Calculated properties

orthorhombic Hf2Ca2SrO7 [Cmc21]; hybrid DFT (HSE06); theoretical Eg: 6.01 eV
rhombohedral Be2MgS3 [R3m]; GW (G₀W₀@r2SCAN); theoretical Eg: 4.45 eV
orthorhombic SiO2 (silica) [Immm]; hybrid DFT (HSE06); theoretical Eg: 7.24 eV [measured: SiO2 (phase not stated): band gap = 8.6 eV]
orthorhombic OsMgB2 [Pnma]; hybrid DFT (HSE06); theoretical Eg: 0.00 eV